Simulation summary

Within r²SCAN+rVV10, the point defect V(W)^0 in hexagonal TaWTe4 [P-6m2] (24-atom cell, from the pure elements) (remark: doubtful: it includes the strain energy of another functional's geometry) is found to have a defect formation energy of 2.5 eV.
Within SCAN, a neutral He interstitial in InGa4N5 [I-4] (30-atom cell, from the pure elements) (remark: doubtful: it includes the strain energy of another functional's geometry) is found to have a defect formation energy of 2.2 eV.
Within DFT (LDA), the point defect Se(Te)^0 in hexagonal MoSeTe [P-6m2] (under -0.75% of biaxial strain in the (0001) plane, 24-atom cell, from the pure elements) is found to have a defect formation energy of -0.9 eV.
A neutral Hf interstitial in Hf3ZrO8 [I-42m] (24-atom cell, from the pure elements) was studied in revPBE (remark: doubtful: it includes the strain energy of another functional's geometry), where its defect formation energy equals 4.7 eV.